First-principles data

a Cu_Ni substitutional defect at the Σ5 (210)[001] symmetric tilt GB in NiSi2 (fluorite) (ground-state solute position, one solute per 1.30 nm² of boundary) was studied in r2SCAN, where its nearest Si neighbour distance from the Cu solute equals 2.33 angstrom, its nearest Ni neighbour distance from the Cu solute equals 2.39 angstrom, its Bader charge of the copper solute equals -0.10 e and its site volume of the Cu solute from Voronoi tessellation equals 13.4 Å3.